Q: What does r2SCAN give for copper(II) metavanadate [P-1, No. 2] (remark: without LO-TO splitting)?
A: The top zone-centre optical mode is 960 cm^-1.

Task: estimate the HSE06 result for Rb₂HfCl₂I₄ [C2/m, No. 12] (remark: without LO-TO splitting).
Answer: top zone-centre optical mode 288 cm^-1

Task: estimate the r2SCAN result for Ga₂TaAsO₈ [Cmmm, No. 65] ((010) in-plane biaxial strain of -3.6%) (remark: without LO-TO splitting).
Answer: top zone-centre optical mode 1017 cm^-1

Q: What does r2SCAN give for MnFeInGa [Pmmm] (remark: without LO-TO splitting)?
A: The top zone-centre optical mode is 223 cm^-1.

Task: estimate the MACE-MPA-0 (machine-learned potential) result for pyrochlore Lu2V2O7 [Fd-3m] (remark: without LO-TO splitting).
Answer: top zone-centre optical mode 644 cm^-1

Task: estimate the PBEsol result for NaInSTe [Cc] (on the lattice of NaGaSTe) (remark: without LO-TO splitting).
Answer: top zone-centre optical mode 343 cm^-1

Q: What does rev-vdW-DF2 give for antiperovskite Ca3SnO [Pm-3m] (-4.5% uniaxial strain along [111]) (remark: without LO-TO splitting)?
A: The top zone-centre optical mode is 350 cm^-1.

Q: What does PBEsol give for In₅PAs₃Sb [R3m, No. 160] (remark: without LO-TO splitting)?
A: The top zone-centre optical mode is 300 cm^-1.

Task: estimate the HSE06 result for TiIr [Cmcm, No. 63] (remark: without LO-TO splitting).
Answer: top zone-centre optical mode 326 cm^-1

Q: What does PBEsol give for Y₂PtZn [P4/mmm, No. 123] (remark: without LO-TO splitting)?
A: The top zone-centre optical mode is 186 cm^-1.

Q: What does BEEF-vdW give for K2NiF4-type calcium orthosilicate ((100) in-plane biaxial strain of +1%) (remark: without LO-TO splitting)?
A: The top zone-centre optical mode is 700 cm^-1.

Q: What does r2SCAN give for Fe2P-type Pd₂Ge (+5.4% shear deformation between [0001] and [11-20]) (remark: without LO-TO splitting)?
A: The top zone-centre optical mode is 250 cm^-1.

Q: What does r2SCAN give for CdZn₅O₆ [Pmm2, No. 25] (remark: without LO-TO splitting)?
A: The top zone-centre optical mode is 551 cm^-1.

Q: What does PET-OMAD-S (machine-learned potential) give for Hf₂ScN [P6₃/mmc, No. 194] (under uniaxial strain of +2.4% in the [11-20] direction) (remark: without LO-TO splitting)?
A: The top zone-centre optical mode is 509 cm^-1.

Q: What does PET-OMat-S (machine-learned potential) give for CoMoCu [P4/nmm] (on the lattice of TiMoCu) (remark: without LO-TO splitting)?
A: The top zone-centre optical mode is 185 cm^-1.

Q: What does PET-OMAD-S (machine-learned potential) give for CaLaPTe [R3m] (remark: without LO-TO splitting)?
A: The top zone-centre optical mode is 231 cm^-1.

Task: estimate the rVV10 result for alpha-selenious anhydride (remark: without LO-TO splitting).
Answer: top zone-centre optical mode 868 cm^-1

Q: What does PET-MAD-S 1.6 (machine-learned potential) give for Zn2Sn2As3Sb [C2] (-2.4% biaxial strain in the (001) plane, other dimensions held) (remark: without LO-TO splitting)?
A: The top zone-centre optical mode is 253 cm^-1.

Task: estimate the r2SCAN result for BaAgO₂ [P4/mmm, No. 123] (remark: without LO-TO splitting).
Answer: top zone-centre optical mode 483 cm^-1

Q: What does BEEF-vdW give for Y2C electride [R-3m] (-1.6% biaxial strain in the (0001) plane) (remark: without LO-TO splitting)?
A: The top zone-centre optical mode is 396 cm^-1.

Task: estimate the PBEsol result for CdPb₂SnTe₄ [P2/m, No. 10] (remark: without LO-TO splitting).
Answer: top zone-centre optical mode 112 cm^-1

Q: What does r2SCAN give for Cu₂SnSSe₂ [Cmc2₁, No. 36] (remark: without LO-TO splitting)?
A: The top zone-centre optical mode is 285 cm^-1.

Q: What does MACE-MPA-0 (machine-learned potential) give for La₄Si₃GeO₁₄ [Pm, No. 6] (remark: without LO-TO splitting)?
A: The top zone-centre optical mode is 963 cm^-1.

Task: estimate the PET-OMat-S (machine-learned potential) result for Ni5GeAl [P4/mmm] (remark: without LO-TO splitting).
Answer: top zone-centre optical mode 378 cm^-1

Q: What does PET-OMAD-S (machine-learned potential) give for ScZr₃O [Pm-3m, No. 221] (remark: without LO-TO splitting)?
A: The top zone-centre optical mode is 458 cm^-1.

Q: What does r2SCAN give for VIr2Zn [P4/mmm] (at 2 GPa) (remark: without LO-TO splitting)?
A: The top zone-centre optical mode is 303 cm^-1.

Q: What does EAM (force field) give for TiCu₂Al [Fm-3m, No. 225] (under uniaxial strain of -3% in the [110] direction) (remark: without LO-TO splitting)?
A: The top zone-centre optical mode is 268 cm^-1.

Task: estimate the r2SCAN+D3(BJ) result for Sn₄TiS₄Se₆ [P3m1, No. 156] (biaxially strained by +2.25% in the (0001) plane, cell otherwise fixed) (remark: without LO-TO splitting).
Answer: top zone-centre optical mode 322 cm^-1

Task: estimate the r2SCAN result for Cd₂AlBiO₆ [R3, No. 146] (remark: without LO-TO splitting).
Answer: top zone-centre optical mode 668 cm^-1

Task: estimate the HSE06 result for Ti₃GaC₂ MAX phase (remark: without LO-TO splitting).
Answer: top zone-centre optical mode 692 cm^-1

Task: estimate the r2SCAN result for AuCuCl₆ [R-3, No. 148] (remark: without LO-TO splitting).
Answer: top zone-centre optical mode 299 cm^-1

Task: estimate the r2SCAN result for CaAuZn₂Pb [I4mm, No. 107] (remark: without LO-TO splitting).
Answer: top zone-centre optical mode 156 cm^-1